| Compound | Symmetry | Case | Method | Remark | Result |
|---|---|---|---|---|---|
| otherwise H-covered diamond(111) | - | reaction NH3(g) → NH2* + H* (dissociative adsorption) at two neighbouring top atoms (bare C and bare C), 0.88 nm² cell | r2SCAN+rVV10 | a structure isn't fully relaxed; its electronic state is in doubt | zero-point energy correction to the transition-state energy relative to the separated reactants -0.10 eV; ZPE correction to the adsorption energy of the unreacted adsorbed state 0.04 eV; ΔE_ZPE of the product state, referenced to the separated reactants 0.21 eV |
| the reaction SiHCl3* → SiHCl2* + Cl* on Ru/Si-terminated CsCl-type RuSi(110) precovered with 16.5 Ru per nm² | - | 0.97 nm² cell | RPBE//rev-vdW-DF2 | the program warned about an electronic state; the saddle is mainly another motion than the bond's breaking; further bonds break past the saddle | saddle-point energy with respect to the gaseous reactant 0.56 eV |
| initially bare Ta(110), after adsorbing 6.5 O per nm² | - | 0.92 nm² cell | r2SCAN+rVV10 | - | mean net atomic charge (Bader) before modification, surface Ta that gains 2 added O neighbours -0.12 e; mean net atomic charge (Bader) after modification, surface Ta with 2 added O neighbors 0.72 e; mean Ta–Ta back-bond length before modification, for back bonds that stay intact, surface Ta bonded to 2 of the added O 2.825 angstrom; dbb(Ta–Ta), mean over intact back bonds, after modification, surface Ta bonded to 2 added O 2.889 angstrom |
| Al(C2H5)I2* → Al(C2H5)I* + I* on Al/Cu-terminated θ-CuAl2(101) | - | - | harmonic transition-state theory on RPBE//rev-vdW-DF2 | - | log10(k1/s⁻¹), forward step, T = 200 °C 12.4; log10(k1/s⁻¹), forward step, T = 300 °C 12.4; log10(k1/s⁻¹), forward step, T = 400 °C 12.3; log10 of the reverse reaction rate per site in s⁻¹ at unit coverages and 300 °C 11.4; log10 of the reaction probability per incident gas molecule at 300 °C 0.0 |
| GaInO4Zn | R3m, #160 | Pt_Zn, ordered approximant, +2 charged defect, 2 unpaired e⁻, excl. free-carrier scattering, directional avg. | HSE06 (partly with r2SCAN force constants) + T-matrix and Boltzmann transport | the same calculation in r2SCAN missed its lab check on dopants that give free carriers; the defect's scattering is probably a little low; leaves out scattering by the defect's spin or reorientation; the real, disordered material conducts heat much less well | defect concentration for a 50% reduction in lattice thermal conductivity at 300 K 2.3e+20 cm⁻³ |
| gaseous SbEt | - | name: ethylantimony | binary-encounter-Bethe (BEB) theory on Hartree-Fock orbitals with an ωB97M-V threshold | this method missed its lab check | maximum total electron-impact ionization cross section 10.9 Å² |
| the reaction Ni(acac)2* → Ni(acac)* + acac* on Ni/Si-terminated NiSi(111) precovered with 3.9 CH3 per nm² | - | 1.54 nm² cell, acac: acetylacetonate | r2SCAN+rVV10//rev-vdW-DF2 | the same calculation in rev-vdW-DF2 missed its lab check on clean surfaces' barriers; the path may rise further; a lower path may have been missed; only an estimate, as no saddle converged; DFT didn't follow the whole path | barrier height from the adsorbed reactant to the transition state 0.09 eV |
| amorphous In-Ga-Zn oxide (In:Ga:Zn = 3:2:1) | - | Ga atom (neighbours O at 1.80, 1.89 and 1.90 Å; nearest metal Zn at 2.66 Å; 1.83 Å from the defect) with the most spin in its sphere at an O vacancy with one H 3.4 Å away (charge 0; as H on metal; the missing O was bonded to 1 Ga and 3 Zn; the metals nearest to the vacant site are Zn at 1.7 Å, Ga at 1.8 Å, Zn at 2.0 Å, In at 3.2 Å and Ga at 3.5 Å) | LAK on r2SCAN geometries | a learned potential made the glass; this form is never the stable one in HSE06 | spin-up minus spin-down s-electron count in the atomic PAW sphere 0.089 electrons; atomic p spin population (PAW sphere) 0.113 electrons; atomic d spin population ρd within the PAW radius 0.009 electrons |
| In2O3 (Ia-3) with Hf on 1.56% of the In sites (4.8×10²⁰ cm⁻³) | - | periodic array of neutral dopants, site beside 6 O, at the undoped r2SCAN lattice, site symmetry 2, no spin-orbit coupling | r2SCAN | not checked against measurements; another form is close in energy, and other methods may prefer it | electron–dopant scattering potential (rms matrix element × cell volume) for states 0.54 Å⁻¹ apart and 0.99 eV from the band edge 47 eV Å³ |
| a-InGaZnO (In:Ga:Zn = 3:1:2) | - | Ga atom (bonded to 5 O; 3.73 Å from the defect) at interstitial H (charge +1; as a hydroxyl; nearest metals Zn at 2.4 Å, In at 2.5 Å, Zn at 2.7 Å, In at 2.8 Å and Ga at 2.8 Å) | r2SCAN | such values missed their lab check; a learned potential made the glass | ⁷¹Ga quadrupole coupling constant (C_Q) -5.5 MHz; EFG tensor asymmetry 0.65 |
| amorphous InGaO_x (In/Ga = 2/1) | - | O atom (bonded to 3 In; 3.23 Å from the defect) at interstitial H (charge +1; as a hydroxyl; nearest metals In at 2.5 Å, In at 2.6 Å, In at 2.8 Å, Ga at 2.8 Å and In at 3.1 Å) | HSE06 on r2SCAN geometries | such values missed their lab check; a learned potential made the glass | NQCC C_Q for ¹⁷O 5.77 MHz |
| ZrO2(001) (monoclinic, hydroxylated, 7.5 bridging OH/nm²) | - | band of the antisymmetric C-H stretch of CH3 bonded to Si (6 modes per cell) at the reacting site after the step O-H* + SiMe3(NMe2) → O-SiMe3* + HNMe2, cell area 1.1 nm² | r2SCAN+rVV10 | the product may have lower forms | average length of the stretching bonds 1.095 angstrom; Cartesian interatomic force constant along the bond 29.9 eV/Å² |
| Co solute at the Σ9 (221)[1-10] STGB in fcc Ir | - | sitting substitutionally on Ir positions, solute excess counted as 1.13 solute atoms per nm² | r2SCAN | - | min. Co-Ir interatomic distance, d_min 2.65 angstrom; QTAIM (Bader) atomic charge of the Co solute 0.65 e; solute-induced expansion normal to the boundary (relative to the clean boundary) -0.01 angstrom; local magnetic moment on the Co solute 2.05 μB |
| S on As's site in free-standing monolayer arsenene (buckled honeycomb) | - | - | rev-vdW-DF2 | such values missed their lab check | ε(+1/0) − Ev 0.53 eV; Ec − ε(+1/0) 1.03 eV; ε(+1/0) vs. vacuum -4.96 eV; ε(0/-1) − Ev 1.36 eV; Ec − ε(0/-1) 0.20 eV; ε(0/-1) vs. vacuum -4.13 eV |
| reconstructed OH-terminated amorphous Al2O3 | - | recoil ejection of H2O from the surface, center-of-mass impulse on H2O along the outward normal, with its O atom 1.98 Å below the highest atom and 1 O-Al bond to the substrate, cell area 1.11 nm², T = 0 K | RPBE on r2SCAN geometries | not checked against measurements; a learned potential made the glass | E_removal (neutral H2O to infinite separation, unrelaxed) 1.12 eV |
| gaseous Sb(tBu)Cl2 | - | name: (tert-butyl)dichloroantimony | binary-encounter-Bethe (BEB) theory on Hartree-Fock orbitals with an ωB97M-V threshold | not checked against measurements | k_ion (Maxwellian electrons, kBT = 2 eV) 4.8e-16 m³/s; k_ion (Maxwellian electrons, kBT = 3 eV) 3.9e-15 m³/s; k_ion (Maxwellian electrons, kBT = 5 eV) 2.6e-14 m³/s; k_ion (Maxwellian electrons, kBT = 10 eV) 1.4e-13 m³/s |
| h-BN | - | Be_B-Be_B associate, at the measured lattice, charge +1, spin 3/2, about C1 symmetry, nucleus: N with 1 B at 1.43 Å and 2 Be at 1.58 to 1.62 Å, with the most spin | r2SCAN on HSE06 geometries | - | ¹⁴N quadrupole coupling constant e²qQ/h 5.38 MHz; Voronoi spin population of the atom 0.728 electrons |
| 4H-CSi | - | V_Si-N_C associate, hk configuration, C(h) and Si(k) sites, total magnetic moment 1 μ_B for q = -2 and 0 μ_B for q = -3 | HSE06 | - | ε(-2/-3) − Ev 2.69 eV; Ec − ε(-2/-3) 0.45 eV |
| amorphous InZnO_x (In/Zn = 1/3) | - | O atom (bonded to 2 In and 2 Zn; 3.18 Å from the defect) at two interstitial H from a split H2 (charge 0; as one H on metal and a hydroxyl; the metals nearest to either H are Zn at 1.6 Å, Zn at 2.3 Å, Zn at 2.4 Å, Zn at 2.4 Å and Zn at 2.6 Å) | r2SCAN | not checked against measurements; a learned potential made the glass; with the core hole its sign may differ | ΔEB(O 1s, initial state) with respect to the pristine-film O average 0.42 eV; initial-state O 1s core-level binding energy shift relative to the same atom in the defect-free structure 0.11 eV |
| HfO2 | Pca21 | Sc on Hf's site next to Ti on Hf's site, charge 0, spin 1/2, about C1 symmetry, nucleus: Sc with 7 O at 2.05 to 2.38 Å, part of the defect, 2.38 Å from the atom with the most spin | r2SCAN on HSE06 geometries | not checked against measurements; a lower, rearranged state exists; the electron may be partly the host's own | ⁴⁵Sc quadrupolar coupling constant CQ -24.7 MHz |
| Ag | Fm-3m, #225 | vacancy-assisted Cd migration, substitutional on the Ag site, paired with V_Ag | optB86b-vdW on r2SCAN geometries | the same calculation in r2SCAN missed its lab check on differences between solutes | activation energy for diffusion including vacancy formation, thermal equilibrium vacancies 1.56 eV; activation energy of diffusion at a fixed vacancy concentration 0.61 eV |
| hydroxylated h-La2O3(0001) (10.0 OH nm⁻²) | - | band of the symmetric La-O stretch of OH bonded to Hf and two La (mixed with the antisymmetric La-O stretch of O bonded to Hf and three La; skeletal bend at Hf bonded to two Cl and four O; one mode per cell) at the reacting site after the step O-HfCl3* + H2O → O-HfCl2(OH)* + HCl (earlier: HfCl4 binds at O-H and loses Cl as HCl), cell area 1.2 nm² | r2SCAN+rVV10 | one of several forms of this termination; the product may have lower forms; less sure, as it couples to atoms that were held | share of the assigned vibration in the band 25 % |
| 2H-Se2W | P63/mmc, #194 | H_i-O_Se associate, 2H polytype, at the measured lattice, charge 0, C3v symmetry, atom: the defect's H, with 1 O as neighbours | r2SCAN | a nearby empty level may soften the modes too much | largest eigenvalue of the on-site force-constant matrix (all other atoms held fixed) 38.3 eV/Å²; middle eigenvalue of the on-site force-constant matrix with all other atoms held fixed 1.97 eV/Å²; on-site force constant along the softest direction (all other atoms fixed) 1.94 eV/Å² |
| bare Pd(100) | - | recoil ejection of Pd from the surface, kick along the outward normal to the Pd atom, which has 8 Pd-Pd bonds to the surface and is outermost, 1.21 nm² cell at 0 K, one trajectory after a recoil of 5.426 eV | r2SCAN molecular dynamics | - | force on Pd at 172.54 fs (positive back toward the surface) 0.62 eV/Å; force on Pd at 220.54 fs (positive back toward the surface) 0.33 eV/Å |